Q: What does DFT-r2SCAN give for hexagonal ScSe [No. 187]?
A: The interband ε2 (3 eV) is 6.1 and the interband ε2 (5 eV) is 12.

Q: What does DFT-r2SCAN give for YNi4Pd [F-43m]?
A: The interband ε2 (0.5 eV) is 73, the interband ε2 (0.75 eV) is 52, the interband ε2 (1 eV) is 54, the interband ε2 (1.25 eV) is 41, the interband ε2 (1.5 eV) is 34 and the interband ε2 (2 eV) is 21.

Task: estimate the r2SCAN+rVV10 result for rhombohedral VS2 [No. 166].
Answer: interband ε2 (0.5 eV) 31, interband ε2 (0.75 eV) 24, interband ε2 (1 eV) 28, interband ε2 (1.25 eV) 20, interband ε2 (1.5 eV) 10 and interband ε2 (2 eV) 14

Q: What does DFT-r2SCAN give for Rb4NaMg3F12 [Im-3m]?
A: The interband ε2 (3 eV) is 0.00 and the interband ε2 (5 eV) is 0.00.

Task: estimate the DFT-r2SCAN result for orthorhombic Ca6CuGa5 [No. 65].
Answer: interband ε2 (3 eV) 7.6 and interband ε2 (5 eV) 4.7

Task: estimate the DFT-r2SCAN result for tetragonal Y4BSe2S [No. 119].
Answer: interband ε2 (0.5 eV) 14, interband ε2 (0.75 eV) 8.0, interband ε2 (1 eV) 12, interband ε2 (1.25 eV) 15, interband ε2 (1.5 eV) 11 and interband ε2 (2 eV) 7.1

Task: estimate the DFT-r2SCAN result for tetragonal Zr4ZnAl [No. 97].
Answer: interband ε2 (3 eV) 12 and interband ε2 (5 eV) 7.7

Q: What does DFT-r2SCAN give for tetragonal AuSn5As4 [No. 139]?
A: The interband ε2 (0.5 eV) is 65, the interband ε2 (0.75 eV) is 61, the interband ε2 (1 eV) is 72, the interband ε2 (1.25 eV) is 53, the interband ε2 (1.5 eV) is 39 and the interband ε2 (2 eV) is 33.

Task: estimate the DFT-r2SCAN result for BaPtSn2Ge [I4mm].
Answer: interband ε2 (0.5 eV) 50, interband ε2 (0.75 eV) 46, interband ε2 (1 eV) 33, interband ε2 (1.25 eV) 21, interband ε2 (1.5 eV) 17 and interband ε2 (2 eV) 22

Task: estimate the DFT-r2SCAN result for orthorhombic HfZrAs [No. 62].
Answer: interband ε2 (0.5 eV) 45, interband ε2 (0.75 eV) 30, interband ε2 (1 eV) 27, interband ε2 (1.25 eV) 27, interband ε2 (1.5 eV) 25 and interband ε2 (2 eV) 18

Task: estimate the DFT-r2SCAN result for tetragonal V2Au3 [No. 129].
Answer: interband ε2 (0.5 eV) 35, interband ε2 (0.75 eV) 28, interband ε2 (1 eV) 29, interband ε2 (1.25 eV) 29, interband ε2 (1.5 eV) 22 and interband ε2 (2 eV) 19

Q: What does DFT-r2SCAN give for orthorhombic Sr2IrPtSn4 [No. 38]?
A: The interband ε2 (0.5 eV) is 35, the interband ε2 (0.75 eV) is 27, the interband ε2 (1 eV) is 25, the interband ε2 (1.25 eV) is 16, the interband ε2 (1.5 eV) is 13 and the interband ε2 (2 eV) is 13.